According to HSE06 ΔSCF on r²SCAN+rVV10 geometries, a surface Mg atom (bonded to 5 O, and to F of the adsorbate; 0.1 Å above the adsorbate-free surface's top heavy atom; one of 2 alike) beside intact adsorbed ClF3 on bare, unpassivated (100) MgO (θ = 0.71 nm⁻²) (remark: its lab check passed, but had no case like this; at best metastable, as a reacted form is lower) has a magnesium 2p3/2 core-electron binding energy shift (ΔCEBE) from the same level in the substrate of 0.74 eV.